Computed values

| Formula | Space group | Functional | Result |
|---|---|---|---|
| monoclinic Ti7Cl16 | No. 14 | HSE06 | maximum absolute local magnetic moment on Ti (atomic-sphere integration) 1.54 μB |
| tetragonal MgNiAu6 | No. 123 | r2SCAN | J_s 0.020 T; P(E_F) -7 % |